DFT results

| compound | space group | case | method | result |
|---|---|---|---|---|
| ErVS4 | I41/amd | - | SevenNet-l3i5 (machine-learned potential) | Hill shear modulus 13.27 GPa; aggregate Young's modulus Y (VRH) 37.25 GPa; elastic constant C11 101.8 GPa; elastic constant C12 27.94 GPa; elastic constant C13 49.61 GPa; elastic constant C33 131.7 GPa |
| NbMoAs4 | P2/c | 2 + 2 superlattice | MACE-MPA-0 (machine-learned potential) | Hill shear modulus 77.97 GPa; aggregate Young's modulus Y (VRH) 198.2 GPa; Poisson's ratio (Voigt–Reuss–Hill average) 0.271; longitudinal acoustic velocity (polycrystalline average) 5.677 km s⁻¹; polycrystalline transverse sound velocity 3.181 km s⁻¹; Debye temperature from elastic constants 405.6 K |